r2SCAN-D4/SMD//B3LYP-D4 gives the Zn(OH)(H2O)2-OGa(OH)2(H2O) + HF2⁻ reaction in water (Zn-O cleavage, cluster model of In, Ga, Zn or Sn oxide, e.g. IGZO, ITO) (3 further explicit waters, etchant at 1 mol/L, a path on which the metal first binds the new group) (remark: this method missed its lab check; the change with temperature is unreliable; the metal has fewer neighbors than in many solids, so may react far more easily than its film; the metal may hold too few waters; ωB97M-V's barriers on metals are below measured ones; forms with a further bridge, which can be much lower, were left out) a log10 of the Eyring rate per bond in s⁻¹ (80 °C, 1 mol/L of etchant) of 10.9.
ωB97M-V/C-PCM//B3LYP-D4 predicts that aqueous In-P scission with H3PO4 as the etching species (InCl2(H2O)-PH2 cluster for InP) (3 further explicit waters, etchant at 1 mol/L, a path on which the metal first binds the new group) (remark: this method missed its lab check; the change with temperature is unreliable; the metal has fewer neighbors than in many solids, so may react far more easily than its film; the metal may hold too few waters; ωB97M-V's barriers on metals are below measured ones) has a log10 of the Eyring rate per bond in s⁻¹ (80 °C, 1 mol/L of etchant) of 3.2 and a log10 of the Eyring rate per bond in s⁻¹ (160 °C, 1 mol/L of etchant) of 3.3.
PBE0-D3(BJ)/SMD//B3LYP-D4 predicts that the aqueous cleavage of the Si-O bond of Si(OH)3-OB(OH)2 (a cluster model of borosilicate glass) by HF (3 further explicit waters, etchant at 1 mol/L, associative path) (remark: this method missed its lab check; the change with temperature is unreliable) has a log10 of the Eyring rate per bond in s⁻¹ (80 °C, 1 mol/L of etchant) of 2.1.
PBE0-D3(BJ)/SMD//B3LYP-D4 predicts that the aqueous cleavage of the Si-H bond of Si(SiH3)(CH3)(OH)-H (a cluster model of silicon with carbon) by water (3 further explicit waters, in pure water, associative path) (remark: this method missed its lab check; the change with temperature is unreliable) has a log10 of the Eyring rate per bond in s⁻¹ (80 °C, in pure water) of -4.6 and a log10 of the Eyring rate per bond in s⁻¹ (160 °C, in pure water) of -3.0.